DFT results

r2SCAN gives pabstite (BaO9Si3Sn) a highest polar LO phonon frequency of 1106 cm-1.
r2SCAN predicts that Cs3O8Ta [I-42m] has a highest polar LO phonon frequency of 882 cm-1.
r2SCAN gives O6Sc3Y [P2_1/m] a highest polar LO phonon frequency of 718 cm-1.
r2SCAN and r2SCAN+rVV10 predicts that AgCaSeTe2Y [Cmcm] has a highest polar LO phonon frequency of 208 cm-1.
r2SCAN+U and HSE06 gives Ba2FeScO5 [P21/m] a highest polar LO phonon frequency of 737 cm-1.
r2SCAN and HSE06 gives Gd7LuO12 [I2_12_12_1] a highest polar LO phonon frequency of 600 cm-1.
r2SCAN predicts that Al3N5Sr3 [P-1] has a highest polar LO phonon frequency of 818 cm-1.
r2SCAN predicts that F3Sc [P6/mmm] has a highest polar LO phonon frequency of 664 cm-1.